Computed values

the aqueous cleavage of the Si-O bond of Si(OH)F2-OSiH3 (a cluster model of SiO2) by water (helped by H3PO4) (3 further explicit waters, etchant at 1 mol/L, associative path) was studied in PBE0-D3(BJ)/SMD//B3LYP-D4 (remark: this method missed its lab check; in ωB97M-V/SMD it lies below a neighboring minimum, so is no barrier from that side), where its ΔG(TS3, H transfer) vs. separated reactants at 25 °C equals 31.1 kJ/mol.
the aqueous cleavage of the Zr-O bond of Zr(OH)3-OSi(OH)3 (a cluster model of a silicate of Zr) by HCl (3 further explicit waters, etchant at 1 mol/L, its parts already together, a path on which the metal first binds the new group) was studied in ωB97M-V/C-PCM//B3LYP-D4 (remark: this method missed its lab check; the vibrations don't confirm a saddle; includes the metal's uptake of water; the metal may hold too few waters; forms with a further bridge, which can be much lower, were left out), where its ΔG(separated reactants → Zr-O cleavage TS3) at 25 °C equals -25.4 kJ/mol.
Within ωB97M-V/C-PCM//B3LYP-D4, the aqueous cleavage of the Zr-N bond of Zr(OH)3-NHZr(OH)3 (a cluster model of the oxidised surface of a nitride of Zr) by H2O2 (keeping its O-O bond) (3 further explicit waters, etchant at 1 mol/L, a path on which the metal first binds the new group) (remark: this method missed its lab check; in ωB97M-V/SMD it lies below a neighboring minimum, so is no barrier from that side; includes the metal's uptake of water; the metal may hold too few waters; forms with a further bridge, which can be much lower, were left out) is found to have a ΔG‡ of TS3 for Zr–O formation with H transfer at 25 °C, measured from the separated reactants of -203.1 kJ/mol.
Within ωB97M-V/C-PCM//B3LYP-D4, the aqueous cleavage of the Si-N bond of Si(NH2)(OH)2-N(SiH3)2 (a cluster model of silicon nitride) by HF2⁻ (3 further explicit waters, etchant at 1 mol/L, associative path) (remark: this method missed its lab check; in ωB97M-V/SMD it lies below a neighboring minimum, so is no barrier from that side) is found to have a ΔG(TS3, H transfer) vs. separated reactants at 25 °C of 36.4 kJ/mol.